Computed values

Compound & Symmetry & Theory & Result \\
\hline
Li$_3$Sr$_2$TaN$_4$ & Pnnm, #58 & DFT-r2SCAN & mean Bader charge (Li) 0.86 e; mean Bader charge (Sr) 1.45 e; mean Bader charge (Ta) 2.27 e; mean Bader charge (N) -1.94 e \\
Y$_2$MnCoSi$_2$ & P$\bar{4}$m2, #115 & DFT-r2SCAN & mean Bader charge (Y) 1.53 e; mean Bader charge (Mn) 0.28 e; mean Bader charge (Co) -0.45 e; mean Bader charge (Si) -1.45 e \\
BaFe$_2$H$_6$ & P6/mmm, #191 & DFT-r2SCAN & mean Bader charge (Ba) 1.45 e; mean Bader charge (Fe) 0.72 e; mean Bader charge (H) -0.48 e \\
C$_5$H$_9$FN$_2$O$_3$ & P2$_1$2$_1$2$_1$, #19 & r2SCAN+rVV10 & mean Bader charge (C) 0.83 e; mean Bader charge (H) 0.32 e; mean Bader charge (O) -1.28 e; mean Bader charge (N) -1.27 e; mean Bader charge (F) -0.68 e \\
La2RhAl7 & P-4m2 & DFT-r2SCAN & mean Bader charge (La) 1.37 e; mean Bader charge (Rh) -2.27 e; mean Bader charge (Al) -0.07 e \\
AsO2 & P21/m & r2SCAN+rVV10 & mean Bader charge (As) 2.40 e; mean Bader charge (O) -1.20 e \\
AgAu$_6$Ga$_2$ & Amm2, #38 & DFT-r2SCAN & mean Bader charge (Ag) 0.23 e; mean Bader charge (Au) -0.24 e; mean Bader charge (Ga) 0.61 e \\
PBr$_7$ & Pnma, #62 & r2SCAN+rVV10 & mean Bader charge (P) 1.19 e; mean Bader charge (Br) -0.17 e \\
ordered Hf$_{0.25}$Ti$_{0.75}$In & Pmma, #51 & DFT-r2SCAN & mean Bader charge (Hf) 0.76 e; mean Bader charge (Ti) 0.85 e; mean Bader charge (In) -0.83 e \\
Mg$_6$AgSn$_5$ & Cmmm, #65 & DFT-r2SCAN & mean Bader charge (Mg) 1.49 e; mean Bader charge (Ag) -1.35 e; mean Bader charge (Sn) -1.52 e \\
TaV$_5$C$_4$ & C2/m, #12 & DFT-r2SCAN & mean Bader charge (Ta) 1.96 e; mean Bader charge (V) 1.11 e; mean Bader charge (C) -1.87 e \\
Ni$_2$IrPd & Pmmm, #47 & DFT-r2SCAN & mean Bader charge (Ni) 0.30 e; mean Bader charge (Ir) -0.35 e; mean Bader charge (Pd) -0.24 e \\
Rb3I2Br & P-3m1 & r2SCAN+rVV10 & mean Bader charge (Rb) 0.83 e; mean Bader charge (I) -0.82 e; mean Bader charge (Br) -0.85 e \\
V2W & P-3m1 & DFT-r2SCAN & mean Bader charge (V) 0.55 e; mean Bader charge (W) -1.11 e \\
Fe$_7$Co & Pmmm, #47 & DFT-r2SCAN & mean Bader charge (Fe) 0.04 e; mean Bader charge (Co) -0.27 e \\
MnAu6Al2 & C2/m & DFT-r2SCAN & mean Bader charge (Mn) 1.05 e; mean Bader charge (Au) -0.82 e; mean Bader charge (Al) 1.95 e \\